crystal  symmetry  measured  method  remark  result
AlBiO3  R-3  -  HSE06+BSE  -  binding energy E_bind of the lowest momentum-direct exciton 0.649 eV; spectral position of the lowest-energy bright exciton 3.812 eV; refractive index at 589 nm including excitonic effects 2.215
W3Te5Se  Cm  -  r2SCAN+rVV10  -  cell volume per atom 25.1 Å³/atom
CdNa2SiSe4  I-4  -  r2SCAN+D3(BJ)  without LO-TO splitting  maximum zone-center phonon frequency (no LO-TO splitting) 423 1/cm
wurtzite magnesium telluride  P63mc  band gap = 3.49 eV (β, wurtzite, direct)  HSE06  -  calculated minimum vertical band gap 3.307 eV